Simulation summary

Task: estimate the scalar-relativistic ωB97M-V result for an isolated F⁰–Na⁰ atom pair (ΔE = E_pair − ΣE_atom, lowest electronic state identified) (remark: not checked against measurements).
Answer: interatomic potential at 0.8 Å 58.24 eV, interatomic potential at 0.9 Å 41.16 eV, interatomic potential at 1 Å 27.22 eV, interatomic potential at 1.1 Å 16.06 eV, interatomic potential at 1.2 Å 7.932 eV and interatomic potential at 1.3 Å 2.664 eV

Task: estimate the scalar-relativistic Hartree-Fock result for an isolated Na⁰–K⁰ atom pair (ΔE = E_pair − ΣE_atom, lowest electronic state identified) (remark: not checked against measurements).
Answer: interatomic potential at 0.9 Å 87.60 eV, interatomic potential at 1 Å 63.07 eV, interatomic potential at 1.1 Å 45.63 eV, interatomic potential at 1.2 Å 32.52 eV, interatomic potential at 1.3 Å 22.88 eV and interatomic potential at 1.4 Å 16.06 eV

Q: What does scalar-relativistic Hartree-Fock give for an isolated O⁰–Au⁰ atom pair (ΔE = E_pair − ΣE_atom, lowest electronic state identified) (remark: not checked against measurements)?
A: The interatomic potential at 1.8 Å is 0.396 eV.

Task: estimate the scalar-relativistic r²SCAN result for an isolated Ge⁰–Sb⁰ atom pair (ΔE = E_pair − ΣE_atom, lowest electronic state identified) (remark: not checked against measurements).
Answer: interatomic potential at 2.2 Å -2.342 eV

Task: estimate the scalar-relativistic ωB97M-V result for an isolated Fe⁰–Ta⁰ atom pair (ΔE = E_pair − ΣE_atom, lowest electronic state identified) (remark: not checked against measurements).
Answer: interatomic potential at 0.3 Å 10392.3 eV, interatomic potential at 0.35 Å 6888.0 eV, interatomic potential at 0.4 Å 4651.9 eV, interatomic potential at 0.45 Å 3227.7 eV, interatomic potential at 0.5 Å 2303.7 eV and interatomic potential at 0.6 Å 1237.3 eV

Q: What does scalar-relativistic r²SCAN give for an isolated Li⁰–Ar⁰ atom pair (ΔE = E_pair − ΣE_atom, lowest electronic state identified) (remark: not checked against measurements)?
A: The interatomic potential at 2 Å is 0.535 eV, the interatomic potential at 2.2 Å is 0.297 eV, the interatomic potential at 2.4 Å is 0.191 eV, the interatomic potential at 2.6 Å is 0.137 eV, the interatomic potential at 2.8 Å is 0.101 eV and the interatomic potential at 3 Å is 0.072 eV.

Task: estimate the scalar-relativistic LDA result for an isolated Ne⁰–P⁰ atom pair (ΔE = E_pair − ΣE_atom, lowest electronic state identified) (remark: not checked against measurements).
Answer: interatomic potential at 2.4 Å 0.234 eV, interatomic potential at 2.6 Å 0.078 eV, interatomic potential at 2.8 Å 0.008 eV and interatomic potential at 3 Å -0.019 eV

Task: estimate the scalar-relativistic LDA result for an isolated pair of neutral H and In atoms (lowest electronic state found, relative to the separate atoms) (remark: not checked against measurements).
Answer: interatomic potential at 1.2 Å 1.264 eV, interatomic potential at 1.3 Å -0.475 eV and interatomic potential at 1.4 Å -1.601 eV

Q: What does scalar-relativistic CCSD(T) give for an isolated Rb⁰–Os⁰ atom pair (ΔE = E_pair − ΣE_atom, lowest electronic state identified) (remark: not checked against measurements)?
A: The interatomic potential at 0.5 Å is 3288.2 eV, the interatomic potential at 0.6 Å is 1729.9 eV, the interatomic potential at 0.7 Å is 988.6 eV, the interatomic potential at 0.8 Å is 596.7 eV, the interatomic potential at 0.9 Å is 368.3 eV and the interatomic potential at 1 Å is 230.5 eV.

Q: What does scalar-relativistic ωB97M-V give for an isolated Ar⁰–Pb⁰ atom pair (ΔE = E_pair − ΣE_atom, lowest electronic state identified) (remark: not checked against measurements; lacks spin-orbit coupling, which matters here)?
A: The interatomic potential at 1.6 Å is 19.86 eV, the interatomic potential at 1.8 Å is 9.609 eV, the interatomic potential at 2 Å is 4.609 eV, the interatomic potential at 2.2 Å is 2.155 eV, the interatomic potential at 2.4 Å is 0.953 eV and the interatomic potential at 2.6 Å is 0.376 eV.

Q: What does scalar-relativistic ωB97M-V give for an isolated F⁰–Kr⁰ atom pair (ΔE = E_pair − ΣE_atom, lowest electronic state identified) (remark: not checked against measurements)?
A: The interatomic potential at 0.45 Å is 913.2 eV, the interatomic potential at 0.5 Å is 679.5 eV, the interatomic potential at 0.6 Å is 397.7 eV, the interatomic potential at 0.7 Å is 236.1 eV, the interatomic potential at 0.8 Å is 138.7 eV and the interatomic potential at 0.9 Å is 81.96 eV.

Q: What does scalar-relativistic LDA give for an isolated pair of neutral S and Ir atoms (lowest electronic state found, relative to the separate atoms) (remark: not checked against measurements)?
A: The interatomic potential at 0.3 Å is 7205.8 eV, the interatomic potential at 0.35 Å is 4828.2 eV, the interatomic potential at 0.4 Å is 3343.7 eV, the interatomic potential at 0.45 Å is 2360.6 eV, the interatomic potential at 0.5 Å is 1698.4 eV and the interatomic potential at 0.6 Å is 936.6 eV.

Q: What does scalar-relativistic ωB97M-V give for an isolated Ru⁰–Bi⁰ atom pair (ΔE = E_pair − ΣE_atom, lowest electronic state identified) (remark: not checked against measurements)?
A: The interatomic potential at 0.4 Å is 8185.5 eV, the interatomic potential at 0.45 Å is 5723.5 eV, the interatomic potential at 0.5 Å is 4127.6 eV, the interatomic potential at 0.6 Å is 2303.7 eV, the interatomic potential at 0.7 Å is 1337.8 eV and the interatomic potential at 0.8 Å is 793.9 eV.

Task: estimate the scalar-relativistic PBE0 result for an isolated Ne⁰–Cs⁰ atom pair (ΔE = E_pair − ΣE_atom, lowest electronic state identified) (remark: not checked against measurements).
Answer: interatomic potential at 1.2 Å 42.21 eV, interatomic potential at 1.3 Å 29.59 eV, interatomic potential at 1.4 Å 21.17 eV, interatomic potential at 1.5 Å 15.28 eV, interatomic potential at 1.6 Å 11.02 eV and interatomic potential at 1.8 Å 5.622 eV

Q: What does scalar-relativistic MP2 give for an isolated Cr⁰–Tc⁰ atom pair (ΔE = E_pair − ΣE_atom, lowest electronic state identified) (remark: not checked against measurements; less sure, as one determinant describes the pair poorly)?
A: The interatomic potential at 1.6 Å is 1.096 eV.

Task: estimate the scalar-relativistic LDA result for an isolated Sc⁰–Kr⁰ atom pair (ΔE = E_pair − ΣE_atom, lowest electronic state identified) (remark: not checked against measurements).
Answer: interatomic potential at 2 Å 2.666 eV, interatomic potential at 2.2 Å 1.079 eV, interatomic potential at 2.4 Å 0.406 eV, interatomic potential at 2.6 Å 0.139 eV, interatomic potential at 2.8 Å 0.034 eV and interatomic potential at 3 Å -0.013 eV